{"compound": "bare CoSi2(111), ending in a Si-Co-Si trilayer", "system": "ordered monolayer of the carboxylic acid C9H18O2 (R-COOH → RCOO* + ½ H2, R = octyl)", "method": "BEEF-vdW on rev-vdW-DF2 geometries", "remark": "this kind of calculation missed its lab check; at one density or more, includes a rearrangement of the surface", "most stable coverage by energy per molecule (among 3.28, 4.1 and 5.47) [molecules/nm²]": 4.10}
{"compound": "clean RuAl(110) surface", "system": "ordered monolayer of the carboxylic acid C11H5F17O2 (R-COOH → RCOO* + ½ H2, R = 1H,1H,2H,2H-perfluorodecyl), 2.66 molecules per square nanometre, with 1 in the computational cell", "method": "optB88-vdW on rev-vdW-DF2 geometries", "remark": "this kind of calculation missed its lab check; r2SCAN+rVV10's magnetism here may be an artefact; such changes were mostly too negative; noisy by about 0.05 eV", "work function shift relative to the uncoated surface [eV]": -0.47}
{"compound": "CHOH adsorbed on Rh(111) precovered with 2.5 Me-amd per nm²", "system": "1.57 nm² cell, Me-amd: N,N'-dimethylacetamidinate", "method": "optB88-vdW//rev-vdW-DF2", "remark": "the same calculation in rev-vdW-DF2 missed its lab check on clean surfaces", "energy of formation from CH4(g), H2O(g) and H2(g) [eV]": 1.08}
{"compound": "amorphous Ga-Zn-O with Ga:Zn = 2:1", "system": "Ga atom (with a share of the trapped electrons; neighbours O at 1.94, 1.97 and 2.06 Å; nearest metal Zn at 2.44 Å; 3.0 Å from the defect) at interstitial H (charge -1; as a hydroxyl; nearest metals Ga at 2.4 Å, Zn at 2.7 Å, Ga at 2.7 Å, Ga at 3.0 Å and Zn at 3.1 Å)", "method": "r²SCAN", "remark": "a learned potential made the glass; metals trap two of the electrons", "s-electron gain inside the atomic sphere vs. the same atom with no defect": 0.19}
{"compound": "bare Si(100), with buckled dimers (p(2×2))", "system": "N atom (bonded to C and Ta) of intact adsorbed Ta(NtBu)(NEt2)3, coverage 0.42 per nm²", "method": "r2SCAN+rVV10", "remark": "at best metastable, as a reacted form is lower", "internuclear distance of the nitrogen-carbon bond [Å]": 1.45, "internuclear distance of the nitrogen-tantalum bond [Å]": 1.76, "vertical distance above the highest heavy atom of the adsorbate-free surface [Å]": 3.0}
{"compound": "InAl3P4", "space_group": "P-43m", "system": "interstitial B, an ordered alloy, in the growth that favours it most, with chemical potentials relative to the elements of -0.25 eV for B", "method": "r2SCAN with HSE06 band edges", "remark": "a lower state may be missing; not checked against measurements", "defect formation energy at the valence band maximum (q = +2) [eV]": 1.99, "defect formation energy at the valence band maximum (q = +1) [eV]": 2.50, "defect formation energy at the valence band maximum (q = 0) [eV]": 4.21, "defect formation energy at the valence band maximum (q = -1) [eV]": 6.23, "defect formation energy at the valence band maximum (q = -2) [eV]": 9.10, "defect formation energy at the valence band maximum (q = -3) [eV]": 11.61}
{"compound": "Hf0.5Zr0.5O2:(Ba,W) in the polar Pca2₁ phase, on 3.12% and 3.12% of cation sites respectively", "system": "fully relaxed, single Hf15Zr15BaWO64 SQS", "method": "r2SCAN+rVV10", "V/N_cation [Å3]": 34.01, "mean anion polar displacement (fluorite reference) [Å]": 0.282}
{"compound": "HfO2", "space_group": "Pca21", "system": "N on O's site next to Zr on Hf's site, charge 0, spin 1/2, on the O site with 3 Hf at a mean 2.10 Å, about C1 symmetry, nucleus: Hf with 1 N at 2.10 Å and 6 O at 2.11 to 2.24 Å, 2.1 Å from the atom with the most spin", "method": "PBEsol on HSE06 geometries", "remark": "the electron may be partly the host's own; the isotropic part lacks core polarization", "isotropic hyperfine coupling constant of ¹⁷⁷Hf [MHz]": -21.3, "axial part (A∥ − A_iso)/2 of the ¹⁷⁷Hf hyperfine tensor [MHz]": 0.48}